| Compound | Space group | Case | Theory | Remark | Result |
|---|---|---|---|---|---|
| bilayer of α-In2Se3 (fourfold side up) on α-In2Se3 (fourfold side down) in AbBcA AcBbA stacking | - | -4% in-plane biaxial strain, sites labeled bottom to top, uppercase for anions and lowercase for cations | optB86b-vdW | not checked against measurements; a layer's own planes slip at some shifts, so it may keep its form only by symmetry; sensitive to the choice of valence shells | total energy relative to the AbBcA BaCcB stacking 90.26 meV per unit cell; perpendicular distance between facing atomic planes of neighbouring layers 3.737 Å |
| low-density a-InGaZnO4 (5.24 g/cm³) with interstitial O | - | site whose relaxed geometry at charge 0 is a peroxide anion, cation neighbors In at 2.14 and 2.15 Å for one O, Zn at 2.04 Å and In at 2.28 Å for its partner | HSE06 hybrid DFT | a learned potential made the glass; not checked against measurements, and a related check on crystals missed; one site in one model; includes a lasting rearrangement of the glass | (0/2-) defect level above the top of the valence band 1.28 eV |
| Ti(N(CH3)2)2 adsorbed on Al-terminated γ-TiAl(110) | - | - | RPBE//rev-vdW-DF2 | the same calculation in rev-vdW-DF2 missed its lab check; may include the slab's own magnetism | E_f (vs. Ti(s), CH4(g), NH3(g), H2(g)) 3.06 eV |
| Si(001)-2×1 with adsorbed H on all spectator sites | - | band of the bend of GeH bonded to Ge and two Si (2 modes per cell) at the reacting site after the step GeH4(g) → GeH3* + H* (at the two atoms of one dimer (bare Ge and bare Ge)), cell area 2.4 nm² | rev-vdW-DF2 | not checked against measurements; the product may have lower forms | infrared band strength per cell for out-of-plane polarisation 0.4 km/mol |
| O adlayer on the Co(0001) surface | - | surface cell area 0.85 nm² | rev-vdW-DF2 | - | WF at 15.3 per nm² 6.81 eV; mean Bader charge per adsorbate at 15.3 per nm² -0.72 e; WF at 16.5 per nm² 6.85 eV; mean Bader charge per adsorbate at 16.5 per nm² -0.70 e; WF at 18.8 per nm² 6.88 eV; mean Bader charge per adsorbate at 18.8 per nm² -0.68 e |
| GaN(0001), with three Cl for every four top Ga atoms | - | reaction Ga(hfac)* + Cl* + Hhfac(g) → Ga(hfac)2* + HCl(g) at a top Ga atom (originally bonded to 3 N and 2 Cl), 1.05 nm² surface cell | rev-vdW-DF2//r2SCAN+rVV10 | not checked against measurements; a state may be metastable; crowded by its periodic images; the polar slab has an unscreened field | reaction energy of the ligand's uptake 2.69 eV |
| FSG (SiOF) with 7 at.% F (modeled as Si36F8O68) | - | reaction Si-F + HF → Si-F + HF of one molecule with one Si-F bond, attack at Si bearing 1 F and 3 O, leaving F attached to 1 Si, at one 1.59 Å bond selected for a low-energy product | r2SCAN on r2SCAN+rVV10 geometries | barely checked against measurements; the glass is a bond-switching model; probably about 0.2 eV too low, to judge by coupled cluster on molecules | transition-state energy relative to the gas-phase molecule and pristine glass 1.31 eV; barrier height from the molecule's lowest-energy configuration adjacent to the bond 1.64 eV |
| surface reaction SiH4_ads → SiH3_ads + H_ads on Ir(111) with 7.8 × 10¹⁴ cm⁻² of preadsorbed Si | - | surface cell area 1.03 nm² | harmonic transition-state theory on RPBE//rev-vdW-DF2 | - | common logarithm of the rate constant of the back reaction in s⁻¹ per site, at 300 °C and unit coverages 1.3; common logarithm of the reaction probability per molecule striking the surface from the gas at 300 °C -6.5 |
| interstitial O2 molecule in amorphous In-Ga-Zn oxide (In:Ga:Zn = 1:3:6) | - | next to a void, where at charge 0 it settles as molecular O2 in the triplet state, both O atoms lacking bonds to metal cations | DD-PBE0 | a learned potential made the glass; not checked against measurements, and a related check on crystals missed; one site in one model | (0/2-) defect level below the bottom of the conduction band 1.03 eV; (0/-) defect level below the bottom of the conduction band 1.05 eV; (-/2-) defect level below the bottom of the conduction band 1.02 eV |
| aqueous-phase Ge–H bond breaking induced by HF2⁻ in the GeH2(SiH3)–H cluster representing SiGe | - | reactants plus 3 explicit H2O, etchant conc. 1 M, direct non-adduct route | LC-ωPBE-D3(BJ)/SMD//B3LYP-D4 | this method missed its lab check; the change with temperature is unreliable; ωB97M-V's barriers for Ge and SiGe are far above those from measured etch rates | log10 of the pseudo-first-order Eyring rate constant per bond in s⁻¹ at 80 °C and 1 mol/L etchant -8.5 |
| I scission step SiI3OC(CH3)(CHC(CH3)(O))* → SiI2OC(CH3)(CHC(CH3)(O))* + I* on the Co/Si termination of CoSi(100) | - | - | rev-vdW-DF2 | this method missed its lab check | transition-state energy relative to the gas-phase reactant -2.52 eV |
| (11-20)-oriented 180° domain wall in AlN with the wurtzite structure | - | (11-20) armchair IDB, ε_xx = ε_yy = +3% with z ∥ c | r2SCAN meta-GGA | not checked against measurements | E_DW 243.5 mJ/m²; activation energy per unit area for moving the entire domain wall one step 224.0 mJ/m²; polarization jump across the domain wall 241.9 μC/cm² |
| CH3NH* → CH3N* + H* on Cu(111) | - | - | harmonic transition-state theory on RPBE//rev-vdW-DF2 | - | 200 °C forward rate constant, log10(k/s⁻¹) 0.5; 300 °C forward rate constant, log10(k/s⁻¹) 2.7; 400 °C forward rate constant, log10(k/s⁻¹) 4.3; common logarithm of the rate constant of the back reaction in s⁻¹ per site, at 300 °C and unit coverages 5.1 |
| HfCp2Me2 adsorbed on diamond(100)-(2×1), with one H on each dimer atom | - | 0.99 intact molecules per nm² | r2SCAN+rVV10 | - | total Bader charge summed over the adsorbate atoms, net of nuclear charge -0.01 e; adsorption-induced vacuum level shift 0.11 eV |
| single gas-phase pair of neutral Co and Ni atoms | - | lowest-lying state found, central collision (b = 0), energy in the centre-of-mass frame | scalar-relativistic r2SCAN | not checked against measurements; r2SCAN's free Co atom has a configuration that isn't the lowest in CCSD(T) | r_min(E = 1 eV) 1.603 Å; r_min(E = 3 eV) 1.514 Å; r_min(E = 10 eV) 1.347 Å; r_min(E = 30 eV) 1.154 Å; r_min(E = 100 eV) 0.931 Å; r_min(E = 300 eV) 0.721 Å |
| Cu2Sn2Sr | C2/m, No. 12 | r²SCAN geometry, b < c < a setting | PBEsol + Boltzmann transport with a constant relaxation time | the same calculation in r2SCAN missed its lab check on Hall coefficients for a constant mean free path | direction-averaged initial slope dρ_H/dB of the ordinary Hall resistivity at 295 K (negative if electron-like) 1.66 ×10⁻¹⁰ m³/C |
| h-BN | - | Pt-for-B substitution, using elemental reference phases for the atomic chemical potentials | HSE06 hybrid DFT | a hybrid suits this metal reservoir poorly; not checked against measurements | defect formation energy ΔH_D,q (q = -3, E_F = E_V) 21.64 eV |
| F atom adsorbed on bare IrO2(110) | - | θ = 0.83 nm⁻² | rev-vdW-DF2 | the same calculation in r2SCAN+rVV10 missed its lab check; the thin slab distorts | adsorption energy (negative if bound) -4.41 eV; energy of adsorption from half an isolated F2 molecule -3.23 eV |
| Ga2O3 | C2/m, No. 12 | β-Ga2O3 structure, b < c < a, β = 104°, (100)[010] shear, other stress components relaxed | r2SCAN meta-GGA | - | separation of the gallium–oxygen neighbours most extended by the load when sheared to 0% strain 2.078 Å; separation of the gallium–oxygen neighbours most extended by the load when sheared to 1.4% strain 2.083 Å; separation of the gallium–oxygen neighbours most extended by the load when sheared to 3.5% strain 2.092 Å; separation of the gallium–oxygen neighbours most extended by the load when sheared to 7% strain 2.110 Å; separation of the gallium–oxygen neighbours most extended by the load when sheared to 10.5% strain 2.129 Å; separation of the gallium–oxygen neighbours most extended by the load when sheared to 12.2% strain 2.142 Å |
| O vacancy close to the o-Hf0.5Zr0.5O2(100)/a-SiO2 heterointerface | - | a-SiO2 side, 3.0 Å from interface 1, site with 2 Si nearest neighbors | TASK | one site in one model; the same calculation in HSE06 missed its lab check | effective electron correlation energy, U_eff, of the defect in charge state +1 0.09 eV |
| Cl in place of one Si atom 0.3 Å below the Si-terminated C49-TiSi2(021) surface | - | axes a < c < b, Cl relaxes off the site | RPBE on rescaled rev-vdW-DF2 geometries | the same calculation in rev-vdW-DF2 missed its lab check on pure metals; the real surface would probably be partly covered by its own adatoms | Cl-for-Si substitutional energy with μ(Cl) = E(HCl, gas) − ½E(H2, gas) and μ(Si) = E(solid Si) per atom -0.55 eV; segregation energy relative to the equivalent site 5.1 Å below the surface (negative if this site is favored) -3.74 eV |
| ion-pair production in the gas phase (e + HC3N → CH⁺ + NCC⁻ + e) | - | parent molecule: cyanoacetylene | r2SCAN-D4//ωB97X-D3(BJ) | not checked against measurements | thermochemical threshold at 0 K 17.19 eV |
| the reaction Ir(acac)* → Ir(CH3C(O)CHC(CH2)O)* + H* on Si-terminated IrSi(011) (axes b < a < c) | - | acac: acetylacetonate | rev-vdW-DF2 | - | breaking C-H bond distance at the TS 1.66 Å; ν_imag of the transition state (magnitude, slab frozen) 378 cm-1; net QTAIM charge on the adsorbate in the transition state -1.49 e; ΔZPE‡ (forward) -0.15 eV |
| alpha-BeO | - | B-for-O substitution | r2SCAN meta-GGA | the spin is unsure | no. of unpaired e⁻ (charge +5) 0.0; no. of unpaired e⁻ (charge +3) 0.0; no. of unpaired e⁻ (charge +2) 1; no. of unpaired e⁻ (charge +1) 0.0; no. of unpaired e⁻ (charge 0) 3; no. of unpaired e⁻ (charge -1) 2 |
| Rh(111) (clean surface) | - | surface Rh atom (bonded to 9 Rh, and to C of the adsorbate; 0.1 Å above the adsorbate-free surface's top heavy atom) beside reacted GaEt3 (split into C2H5Ga (on Rh) and 2 × C2H5 (on Rh)), θ = 1.01 nm⁻² | RPBE ΔSCF on r2SCAN+rVV10 geometries | its lab check passed, but had no case like this; other products may be lower | Rh 3d5/2 core-level binding energy relative to E_F (calibrated against one experimental peak) 307.04 eV; Rh 3d5/2 binding energy shift relative to the substrate peak -0.18 eV |
| an antiparallel bilayer of SnS2 sliding from AbC AcB to AbC BaC stacking | - | under a vertical pressure of 2 GPa, sites lettered from the bottom, anions in capitals | r2SCAN+rVV10 | this method missed its lab check | shear soliton width (Frenkel-Kontorova model) 2.69 nm |
| wurtzite Al0.83Sc0.17N alloyed with Y at 16.7% of the cation sites | - | cell and ions relaxed to zero stress, single Al32Sc8Y8N48 SQS cell | HSE06 hybrid DFT | - | ε_⊥(0) relative to c at fixed strain 9.80; static dielectric constant along c at fixed strain 12.87 |
| missing O atom near the interface of amorphous Al2O3 with amorphous In3GaZn2O8 | - | interface 2, depth 4.2 Å into a-Al2O3, first shell of 3 Al, Fermi energy at the a-In3GaZn2O8 VBM, molecular O2 as reference | r2SCAN meta-GGA | one site in one model; not checked against measurements | E_f (q = +1) 3.93 eV; E_f (q = 0) 6.45 eV |
| the aqueous cleavage of the Si-N bond of Si(NH2)3-N(SiH3)2 (a cluster model of silicon nitride) by NH2O⁻ | - | 3 further explicit waters, etchant at 1 mol/L, associative path | r2SCAN-D4/SMD//B3LYP-D4 | this method missed its lab check; ωB97M-V's Si-N barriers are far below those from measured etch rates | largest free energy barrier at 25 °C measured from the reactants or any preceding minimum 89.8 kJ/mol; log10 of the pseudo-first-order Eyring rate constant per bond in s⁻¹ at 25 °C and 1 mol/L etchant -2.9 |
| unsupported 6-cation-layer ZrO2 (001) slab cleaved from the monoclinic P21/c phase | - | H2O uptake: 3 per 27 Å² per face | one-shot HSE06 on r2SCAN+rVV10 orbitals and geometries | the same calculation in r2SCAN+rVV10 missed its lab check | surface formation energy (mean of both faces, relative to the crystal and free H2O at 0 K) -0.24 J m⁻²; ΔE_ads per H2O vs. the bare slab (exothermic if negative) -0.959 eV |
| (111)-oriented CoSi2 with a bare surface ending in the atomic planes Si, Co, Si | - | C atom (in CH3; bonded to 3 H, and to Si of the surface) of reacted AlHMe2 (split into CH3Al (on Co and Si), H (on Co and Si) and CH3 (on Si)), θ = 0.91 nm⁻² | RPBE ΔSCF on r2SCAN+rVV10 geometries | its lab check passed, but had no case like this; other products may be lower | C 1s core-level binding energy relative to E_F (calibrated against one experimental peak) 283.31 eV |
| amorphous mixed oxide of indium, gallium and zinc in the atomic proportions 1:1:4 | - | O atom (neighbours Ga at 1.82 Å (which has 4 O), Zn at 1.94 Å (4 O), Zn at 2.08 Å (5 O)), sample 1, generated by quenching, no defect introduced | r2SCAN meta-GGA | not checked against measurements; a learned potential made the glass | initial-state O 1s core-level binding energy shift relative to the O average in the defect-free film -0.20 eV |